First-principles data

Within PBEsol, the Cu_Pt defect (10-fold site) in Pt8Al2Si (P-1, #2) (on 1 of 24 sublattice sites) is found to have a DOS within ~0.4 eV of E_F of 0.407 states/eV per atom.
The Ag_Au defect (5-fold site) in Ba2Au3Zn4Ge (P-4m2, #115) (doped with 6.67% silver) was studied in HSEsol, where its DOS within ~0.4 eV of E_F equals 0.392 states/eV per atom.
HfNb5Mn4Ru2 (Imm2, #44) (intermediate pair configuration) was studied in BEEF-vdW, where its DOS within ~0.4 eV of E_F equals 0.609 states/eV per atom.
The V_Ni[0] defect in Ni2HfGe2 (I4/mmm, #139) (25-atom simulation cell) was studied in PBEsol, where its DOS within ~0.4 eV of E_F equals 0.575 states/eV per atom.
Within r2SCAN, the V_Pt[0] defect (4-fold site) in Ba2Pt3PdGe4 (P-4m2, #115) (30-atom simulation cell) is found to have a DOS within ~0.4 eV of E_F of 0.517 states/eV per atom.
Within HSE03, Ba4PdSeI2 (P2/m, #10) is found to have a DOS within ~0.4 eV of E_F of 0.643 states/eV per atom.
Within r2SCAN, the Mn_Co defect in PdCoGe (P-62m, #189) (on 1 of 9 sublattice sites) (remark: not the ground state; doubtful: the cells may differ in a second way, such as a distortion that only some of them made, so their differences needn't come from the stated change) is found to have a DOS within ~0.4 eV of E_F of 0.448 states/eV per atom, an electron spin polarization in an energy window around E_F of -50.46 % and a net spin magnetization integrated over the cell of 14.27 μ_B.
Within r2SCAN, the Zn_Ga[0] defect (4-fold site) in ZnGa5O8 (I-4m2, #119) (28-atom simulation cell) is found to have a DOS within ~0.4 eV of E_F of 0.042 states/eV per atom.
Within optPBE-vdW, a neutral Pd vacancy (8-fold site) in LaPd4Zn (Cmmm) (36-atom cell) is found to have a DOS within ~0.4 eV of E_F of 0.374 states/eV per atom.
A neutral Cr vacancy in V6CrGe (Pm-3) (32-atom cell) was studied in r²SCAN-L, where its DOS within ~0.4 eV of E_F equals 1.018 states/eV per atom.
RuSb (Pnma, #62) was studied in PBEsol, where its DOS within ~0.4 eV of E_F equals 0.871 states/eV per atom.
Within HSE06, the Au_Pd[0] defect (next to 2 Au, 6 Pd and 4 Ta) in Ta3Pd7Au2 (I4/mmm, #139) (24-atom simulation cell) is found to have a DOS within ~0.4 eV of E_F of 0.405 states/eV per atom.
Within GAM, the H_i[0] defect in La2Ir3RhGe4 (P-4m2, #115) (30-atom simulation cell) is found to have a DOS within ~0.4 eV of E_F of 0.599 states/eV per atom.
The Ga_Sn defect (site 3 of 4) in MgLa2Sn9 (P4/mmm, #123) (on 1 of 18 sublattice sites) was studied in r²SCAN+D3(BJ), where its DOS within ~0.4 eV of E_F equals 0.465 states/eV per atom.
Within HSE06, ScPdCuNi3 (R3m, #160) is found to have a DOS within ~0.4 eV of E_F of 0.508 states/eV per atom.
The V_Nb[0] defect (next to 4 C and 2 N) in Ti2Nb2CN3 (P4mm, #99) (32-atom simulation cell) was studied in r2SCAN, where its DOS within ~0.4 eV of E_F equals 0.413 states/eV per atom.